1. triply charged cation [Ga(C5H5N)(H2O)5]³⁺ in water, octahedral, singlet, ligand bound by 1 ring N; ligand, in any protonation state: pyridine: B3LYP-D4/C-PCM with no outer waters highest harmonic wavenumber 3789 cm-1
2. C4H5O4⁻ anion in water, singlet, protonated at carboxyl O; ligand, in any protonation state: succinate: B3LYP-D4/C-PCM with no outer waters highest harmonic wavenumber 3696 cm-1